DFT results

With r2SCAN meta-GGA, we obtain for the W(S) (q = 0) defect (next to 1 Mo and 2 W) in TaWMo2S8 in #25 (supercell size: 24 atoms) a density of states within about 0.4 eV of the Fermi level of 0.210 states/eV per atom.

With WC, we obtain for the (100) face of TiNbO4 in #119 (5.9 Å slab) (remark: doubtful: it includes the strain energy of another functional's geometry) a surface energy of 0.80 J/m².

With MS2, we obtain for a 2D form of CdI2-type HfS2 (layer number N = 1) an electron affinity of 5.16 eV.

With HSE06@PBE, we obtain for a 2D form of Ge2SeTe in #11 (2 monolayers) (remark: doubtful: the cells may differ in a second way, such as a distortion that only some of them made, so their differences needn't come from the stated change) a calculated band gap of 0.67 eV.

Measurements on AlSb (F-43m) find a = 6.136 Å (sphalerite, 298 K) and a density of 4.26 g/cm³ (300 K). With DFT-LDA, we obtain for AlSb in #216 a lattice constant a of 6.099 Å, a density of 4.355 g/cm³, a mean distance to the nearest neighbour of 2.641 Å and a mean distance from Al to its 4 nearest neighbours of 2.641 Å.

With PBE+D3(BJ), we obtain for the (11-20) face of La2GaAlO6 in #148 (8.1 Å slab) (remark: doubtful: it includes the strain energy of another functional's geometry) a surface energy of 1.52 J/m².

Calculations on the Ag(Zn) defect in Li2Pd4ZnSn in #166 (1 of 4 replaced) with r2SCAN meta-GGA yield a substitution energy of 1.14 eV.

With WC, we obtain for InSn in #12 a density of states within about 0.2 eV of the Fermi level of 0.459 states/eV per atom and a mean Fermi velocity of 13.50 10⁵ m/s.

Calculations on the Ge(Ga) defect in zinc-blende GaP in #216 (12.5% Ge doping) with r2SCAN meta-GGA yield a lattice constant a of 5.466 Å, a mean distance from the doped site to its 4 nearest neighbours of 2.402 Å and a change in volume per atom of 0.812 %.

Calculations on the Se(I) defect (next to 4 Hf) in Hf2P3I3 in #6 (8.33% Se doping) with PBE+D3(BJ) yield a lattice constant a of 5.676 Å, a lattice constant b of 3.800 Å, a lattice constant c of 9.210 Å, a mean distance from the doped site to its 4 nearest neighbours of 2.915 Å and a change in volume per atom of -2.248 %.

Calculations on 1T-VS2 in P-3m1 with r²SCAN+D3(BJ) yield a formation energy of -1.06 eV per atom.

With WC, we obtain for a neutral Nb vacancy in VTaNbC3 in P3m1 (24-atom cell) a density of states within about 0.4 eV of the Fermi level of 0.343 states/eV per atom.